Q: What does r²SCAN give for Nb5VMo4 intermetallic (P4/mmm)?
A: The resistivity times mean free path along worst axis is 15.3 ×10⁻¹⁶ Ω m².

Q: What does r²SCAN give for MgTi3Pd12 intermetallic (P4/mmm)?
A: The resistivity times mean free path along worst axis is 30.2 ×10⁻¹⁶ Ω m².

Task: estimate the r²SCAN result for Sr5Si3F (I4/mcm).
Answer: resistivity times mean free path along worst axis 103 ×10⁻¹⁶ Ω m² and spin polarisation of current -82 %

Q: What does r²SCAN give for Mg2CuZn2 intermetallic (Pmmn)?
A: The resistivity times mean free path along worst axis is 14.5 ×10⁻¹⁶ Ω m².

Q: What does r²SCAN give for VCo6Ga intermetallic (P4/mmm)?
A: The resistivity times mean free path along worst axis is 13.3 ×10⁻¹⁶ Ω m² and the spin polarisation of current is -31 %.

Task: estimate the r²SCAN result for LaAl12 intermetallic (I4/mmm).
Answer: resistivity times mean free path along worst axis 10.8 ×10⁻¹⁶ Ω m²

Task: estimate the r²SCAN result for the scandium nickel silicide Sc2NiSi2 (C2/m).
Answer: resistivity times mean free path along worst axis 27.2 ×10⁻¹⁶ Ω m² and spin polarisation of current 18 %

Q: What does r²SCAN give for Nb11W (Immm)?
A: The resistivity times mean free path along worst axis is 6.30 ×10⁻¹⁶ Ω m².

Task: estimate the r²SCAN result for the lanthanum platinum gallium silicide LaPtGa2Si (I4mm).
Answer: resistivity times mean free path along worst axis 21.0 ×10⁻¹⁶ Ω m²

Q: What does r²SCAN give for Ca4ScIn5 intermetallic (P4/mmm)?
A: The resistivity times mean free path along worst axis is 22.3 ×10⁻¹⁶ Ω m².

Task: estimate the r²SCAN result for ScMgNi2 intermetallic (P4/mmm).
Answer: resistivity times mean free path along worst axis 9.91 ×10⁻¹⁶ Ω m²

Q: What does r²SCAN give for Nb8Al (Fmmm)?
A: The resistivity times mean free path along worst axis is 15.4 ×10⁻¹⁶ Ω m².